First-principles data

At the r²SCAN+rVV10 level, As on Mg's site in MgZnSe2 (P-4m2) (an ordered alloy) shows a distance from the As atom to its nearest neighbour, Se (charge 0) of 2.58 Å, a displacement of the As atom from the lattice site (charge 0) of 0.70 Å, a distance from the As atom to its nearest neighbour, Se (charge -1) of 2.57 Å and a displacement of the As atom from the lattice site (charge -1) of 0.91 Å.

According to r2SCAN, the As_Se defect in cubic magnesium zinc selenide (MgZn₃Se₄) (P4̄3m, No. 215) (an ordered alloy) has a distance from the As atom to its nearest neighbour, Se (charge +2) of 2.47 Å and a displacement of the As atom from the lattice site (charge +2) of 1.00 Å.